r²SCAN + Boltzmann transport with electron-phonon scattering run on WC-type molybdenum monocarbide (remark: this method missed its lab check on Hall coefficients for a constant mean free path) finished: ordinary RH (B ∥ a, B → 0, 295 K) = 5.81 ×10⁻¹⁰ m³/C, ordinary Hall resistivity per unit field ρH/B at 295 K for weak B along c (negative for electron-like conduction) = 8.89 ×10⁻¹⁰ m³/C, ordinary ⟨RH⟩ (295 K, B → 0, orientation average) = 6.83 ×10⁻¹⁰ m³/C, Hall mobility μH limited by electron-phonon scattering (T = 295 K, from orientationally averaged quantities) = 83 cm2/V·s